r²SCAN+rVV10 gives a neutral interstitial carbon atom in orthorhombic Ni₂RhTa (space group No. 38) (32-atom cell) a density of states within about 0.4 eV of the Fermi energy of 0.487 states/eV per atom.
r2SCAN predicts that Ti5Te4 (space group I4/m) has a density of states within about 0.4 eV of the Fermi energy of 0.853 states/eV per atom.
SOGGA gives a neutral yttrium vacancy defect in tetragonal AlZnY₂ (space group No. 123) (32-atom cell) a density of states within about 0.4 eV of the Fermi energy of 0.725 states/eV per atom.
HSE03 gives S substituting for P in BaPdP (space group P213) (1 in 16) a density of states within about 0.4 eV of the Fermi energy of 0.363 states/eV per atom.
OFR2 predicts that a neutral silver vacancy defect (site 3 of 4) in tetragonal Al₃Ag₅ (space group No. 115) (32-atom cell) has a density of states within about 0.4 eV of the Fermi energy of 0.291 states/eV per atom.
PBEsol gives tetragonal ZnPd₃La₂Ge₄ (space group No. 115) a density of states within about 0.4 eV of the Fermi energy of 0.418 states/eV per atom.
r2SCAN gives monoclinic GaMg₂Ag₂Y₂ (space group No. 8) a density of states within about 0.4 eV of the Fermi energy of 0.584 states/eV per atom, a VRH shear modulus G of 27.83 GPa, a modulus of elasticity (Hill average) of 73.20 GPa, a mixing energy relative to Y₂Ag₂Ga₃ and Y₂Ag₂Mg₃ in the C2/m structure of 7.495 meV per atom, a Poisson's ratio (Voigt–Reuss–Hill average) of 0.315 and a longitudinal wave speed c_L in a polycrystal of 4.316 km s⁻¹.
HSE06 gives rhombohedral Al₃Pd₄Hf (space group No. 166) a density of states within about 0.4 eV of the Fermi energy of 0.354 states/eV per atom.
HSE12 gives Pt3Al (space group Pm-3m) a density of states within about 0.4 eV of the Fermi energy of 0.463 states/eV per atom.
HSE06 predicts that Mg8LaSb6 (space group R-3) has a density of states within about 0.4 eV of the Fermi energy of 0.180 states/eV per atom.
PBEsol gives Sn substituting for Ti (next to 3 C and 3 N) in Ti2Mo2CN3 (space group P3m1) (1 in 8) a density of states within about 0.4 eV of the Fermi energy of 0.421 states/eV per atom, a total magnetization of the cell of 0.000 Bohr magnetons and a largest single-site spin moment (m_max) of 0.000 Bohr magnetons.
vdW-DF2 predicts that rhombohedral AuPd₂Si₄ (space group No. 166) has a density of states within about 0.4 eV of the Fermi energy of 0.322 states/eV per atom.
OFR2 predicts that a neutral silicon vacancy defect (site 3 of 3) in tetragonal ZnNi₃Ca₂Si₄ (space group No. 115) (30-atom cell) has a density of states within about 0.4 eV of the Fermi energy of 0.476 states/eV per atom.
r2SCAN predicts that a neutral titanium vacancy defect in tetragonal Ir₆CrTi (space group No. 123) (32-atom cell) has a density of states within about 0.4 eV of the Fermi energy of 0.835 states/eV per atom, a spin polarization near E_F of 19.56 %, a total magnetization of the cell of 3.272 Bohr magnetons and a largest single-site spin moment (m_max) of 2.255 Bohr magnetons.
r²SCAN+D3(BJ) gives a neutral Se-on-S antisite (site 5 of 7) in Nb2W2S7Se (space group P1) (24-atom cell) a density of states within about 0.4 eV of the Fermi energy of 0.448 states/eV per atom.
r2SCAN predicts that monoclinic Al₃Ga₂Zr (space group No. 15) has a density of states within about 0.4 eV of the Fermi energy of 0.323 states/eV per atom.